According to r²SCAN+rVV10, C4H10N8O6 in P-1 has a m$_{e}$* (DOS) of 13 m₀, an effective density of states in the conduction band at 300 K of 1.2e+21 cm^-3, a ΔE to next CB of 0.04 eV, a hole eff. mass of 9.1 m₀, a valence-band density-of-states effective mass of 5.9 m₀ and a N$_{v}$ at 300 K of 3.6e+20 cm^-3.
According to r²SCAN+rVV10, K2SrBr4 in Pbam has a m$_{e}$* (DOS) of 0.39 m₀, an effective density of states in the conduction band at 300 K of 6.1e+18 cm^-3, a ΔE to next CB of 0.65 eV, a hole eff. mass of 2.8 m₀, a valence-band density-of-states effective mass of 2.8 m₀ and a N$_{v}$ at 300 K of 1.2e+20 cm^-3.
According to r²SCAN+rVV10, C$_{14}$H$_{21}$NO$_{4}$ in P$\bar{1}$, No. 2 has a m$_{e}$* (DOS) of 12 m₀, an effective density of states in the conduction band at 300 K of 9.9e+20 cm^-3, a ΔE to next CB of 0.00 eV, a hole eff. mass of 13 m₀, a valence-band density-of-states effective mass of 10 m₀ and a N$_{v}$ at 300 K of 8.2e+20 cm^-3.
According to r²SCAN, YBi(AsO4)2 in I-4m2 has a m$_{e}$* (DOS) of 1.0 m₀, an effective density of states in the conduction band at 300 K of 2.7e+19 cm^-3, a ΔE to next CB of 1.57 eV, a hole eff. mass of 0.75 m₀, a valence-band density-of-states effective mass of 1.8 m₀ and a N$_{v}$ at 300 K of 6.1e+19 cm^-3.
At the r²SCAN+rVV10 level, Cs$_{2}$CeYSe$_{4}$ in P$\bar{3}$m1, No. 164 shows a m$_{e}$* (DOS) of 0.99 m₀, an effective density of states in the conduction band at 300 K of 2.5e+19 cm^-3, an energy separation to the next conduction band of the same spin of 0.12 eV, an absolute energy difference between the majority- and minority-spin conduction band edges of 0.08 eV, a hole eff. mass of 38 m₀ and a valence-band density-of-states effective mass of 13 m₀.
At the r²SCAN level, Ca$_{2}$(CN$_{2}$)Cl$_{2}$ in C2/m, No. 12 shows a m$_{e}$* (DOS) of 4.1 m₀, an effective density of states in the conduction band at 300 K of 2.1e+20 cm^-3, a ΔE to next CB of 0.39 eV, a hole eff. mass of 2.2 m₀, a valence-band density-of-states effective mass of 4.4 m₀ and a N$_{v}$ at 300 K of 2.3e+20 cm^-3.
According to r²SCAN, Rb$_{4}$CdPu$_{3}$O$_{12}$ in Im$\bar{3}$m, No. 229 has a m$_{e}$* (DOS) of 8.2 m₀, an effective density of states in the conduction band at 300 K of 5.9e+20 cm^-3, an energy separation to the next conduction band of the same spin of 0.00 eV, an absolute energy difference between the majority- and minority-spin conduction band edges of 1.12 eV, a hole eff. mass of 1.3 m₀ and a valence-band density-of-states effective mass of 1.2 m₀.
According to r²SCAN, Li$_{2}$Ba$_{2}$Pb$_{7}$(P$_{4}$O$_{13}$)$_{2}$(P$_{2}$O$_{7}$)$_{2}$ in P$\bar{1}$, No. 2 has a m$_{e}$* (DOS) of 2.4 m₀, an effective density of states in the conduction band at 300 K of 9.3e+19 cm^-3, a ΔE to next CB of 0.20 eV, a hole eff. mass of 14 m₀, a valence-band density-of-states effective mass of 8.9 m₀ and a N$_{v}$ at 300 K of 6.7e+20 cm^-3.
At the r²SCAN+rVV10 level, Cs$_{4}$OI$_{2}$ in I4/mmm, No. 139 shows a m$_{e}$* (DOS) of 0.38 m₀, an effective density of states in the conduction band at 300 K of 5.8e+18 cm^-3, a ΔE to next CB of 0.52 eV, a hole eff. mass of 1.2 m₀, a valence-band density-of-states effective mass of 6.0 m₀ and a N$_{v}$ at 300 K of 3.7e+20 cm^-3.
According to r²SCAN+rVV10, SrB$_{2}$Se$_{4}$ in R$\bar{3}$, No. 148 has a m$_{e}$* (DOS) of 4.7 m₀, an effective density of states in the conduction band at 300 K of 2.5e+20 cm^-3, a ΔE to next CB of 0.00 eV, a hole eff. mass of 1.8 m₀, a valence-band density-of-states effective mass of 4.3 m₀ and a N$_{v}$ at 300 K of 2.2e+20 cm^-3.
According to r²SCAN, CuRhF$_{6}$ in P$\bar{3}$1c, No. 163 has a m$_{e}$* (DOS) of 10 m₀, an effective density of states in the conduction band at 300 K of 8.4e+20 cm^-3, an energy separation to the next conduction band of the same spin of 0.00 eV, an absolute energy difference between the majority- and minority-spin conduction band edges of 1.99 eV, a hole eff. mass of 3.1 m₀ and a valence-band density-of-states effective mass of 3.8 m₀.
At the r²SCAN+rVV10 level, C$_{3}$H$_{4}$Cl$_{2}$CuN$_{2}$S in P2$_{1}$/c, No. 14 shows a m$_{e}$* (DOS) of 14 m₀, an effective density of states in the conduction band at 300 K of 1.3e+21 cm^-3, an energy separation to the next conduction band of the same spin of 0.00 eV, a hole eff. mass of 17 m₀, a valence-band density-of-states effective mass of 13 m₀ and a N$_{v}$ at 300 K of 1.2e+21 cm^-3.